We ran r²SCAN on the (110) surface of NaCd2Ta2N5 (Cmc21) and found that its specific surface energy is 1.1 J/m².
When a (100)-oriented Hf8O15 surface (P1) is calculated with r²SCAN (remark: may be polar), the specific surface energy is 1.5 J/m².
We ran r²SCAN+rVV10 on a (100)-oriented Sn8Ga31TcSb16Te7I surface (Cm) (remark: may be polar) and found that its specific surface energy is 0.6 J/m².
When a (01-15)-oriented V2SnI6 surface (R3m) is calculated with r²SCAN+rVV10, the specific surface energy is 0.2 J/m².
When a (01-1)-oriented LiC32O4N2H33 surface (P1) is calculated with r²SCAN+D4, the specific surface energy is 0.1 J/m².
We ran r²SCAN on the (102) surface of CoRuP2 (Pmc21) (no spin) and found that its specific surface energy is 1.5 J/m².
We ran DFT-LDA on the (30-31) surface of Zr3N (P6322) and found that its specific surface energy is 2.2 J/m².
We ran r²SCAN on the (11-20) surface of MgNi7Ge4O16 (R-3m) and found that its specific surface energy is 2.0 J/m².
We ran r²SCAN+rVV10 on a (103)-oriented Ca8O9 surface (Immm) and found that its specific surface energy is 1.4 J/m².
We ran r²SCAN+rVV10 on a (011)-oriented BeLa2B7 surface (Pnma) and found that its specific surface energy is 2.0 J/m².
We ran r²SCAN+rVV10 on a (001)-oriented PtRbCs3Te surface (Pmc21) and found that its specific surface energy is 0.3 J/m².
We ran r²SCAN+rVV10 on a (001)-oriented SnZrS3 surface (Pnma) and found that its specific surface energy is 0.2 J/m².
When a (21-34)-oriented Sc3CoO6 surface (R-3) (spin-paired calculation) is calculated with r²SCAN, the specific surface energy is 1.5 J/m².
When a (012)-oriented AlInTi4N2 surface (Pmmn) is calculated with r²SCAN, the specific surface energy is 1.9 J/m².
We ran r²SCAN on the (001) surface of BaTi2Tc3 (P4/nmm) and found that its specific surface energy is 0.2 J/m².
We ran r²SCAN on a (010)-oriented Pd4Sb surface (P-1) and found that its specific surface energy is 1.2 J/m².
We ran r²SCAN on a (111)-oriented Pd13Fe surface (C2/m) and found that its specific surface energy is 1.6 J/m².
We ran r²SCAN on a (011)-oriented NbCdLaSrO6 surface (P21) and found that its specific surface energy is 1.2 J/m².
We ran r²SCAN on a (100)-oriented In2AgZr5 surface (Cmmm) and found that its specific surface energy is 1.5 J/m².
We ran r²SCAN on a (10-11)-oriented La7Ti8Sb8O48B surface (P3) (remark: may be polar) and found that its specific surface energy is 1.0 J/m².
When a (001)-oriented Ga8Co9Sb2 surface (C2/m) is calculated with r²SCAN, the specific surface energy is 0.1 J/m².
When a (110)-oriented In3DyO6 surface (Pcca) is calculated with r²SCAN, the specific surface energy is 1.3 J/m².
We ran r²SCAN+rVV10 on a (321)-oriented As2S9 surface (I213) (remark: perhaps lowered by a distortion) and found that its specific surface energy is 0.1 J/m².
When a (102)-oriented Ir2Nb surface (P4/mcc) is calculated with r²SCAN+rVV10, the specific surface energy is 2.4 J/m².
We ran r²SCAN+rVV10 on the (110) surface of ZnSiN2 (I-42d) and found that its specific surface energy is 2.6 J/m².
When a (001)-oriented AlCu surface (Pmma) is calculated with r²SCAN, the specific surface energy is 0.9 J/m².
When a (10-10)-oriented VN surface (P63/mmc) is calculated with r²SCAN, the specific surface energy is 2.5 J/m².
When a (10-11)-oriented NiB4 surface (R-3m) (spin-paired calculation) is calculated with r²SCAN, the specific surface energy is 2.2 J/m².
We ran r²SCAN on a (110)-oriented Bi3SbO8 surface (P-1) (remark: may be polar) and found that its specific surface energy is 1.1 J/m².
When the (11-20) surface of DyAl3C3 (R3m) is calculated with r²SCAN+rVV10, the specific surface energy is 2.3 J/m².
We ran r²SCAN on a (110)-oriented Co7Ti4Si4 surface (P-43m) and found that its specific surface energy is 2.4 J/m².
When a (010)-oriented TaAlO4 surface (C2/m) is calculated with r²SCAN, the specific surface energy is 1.1 J/m².